First-principles data

r²SCAN predicts that T2-Ta₅B₂Si has an energy of formation of -0.7 eV per atom. GGA-PBEsol predicts that rhombohedral TiPtSi₄ (#166) has an energy of formation of -0.4 eV per atom.